Computed values

Bi2GaSbTe6 (Pm), Pm ordering, 30% unlike pairs
functional: vdW-DF2
density of states within about 0.4 eV of the Fermi level: 0.267 states/eV per atom